Computed values

| Compound | System | Theory | Remark | Lower principal epitaxial strain of the electrode on the film (tensile positive) [%] | Higher principal misfit strain in the electrode fitted to the film (+ tensile, − compressive) [%] |
|---|---|---|---|---|---|
| shorted MIM capacitor with a wurtzite Zn$_{0.67}$Mg$_{0.33}$O(0001) dielectric and Cu(111) electrodes | film: 8 cation layers, single domain, alloy ordering: zigzag minority-cation chains, electrodes: FCC Cu strained to film, interfaces: abrupt | r²SCAN+rVV10 | not checked against measurements | -3.8 | -3.7 |